DFT results

Compound & Method & Total energy with respect to the P3m1 structure [meV per atom] \\
\hline
2H-SiGe & DFT (r2SCAN) & 14.10 \\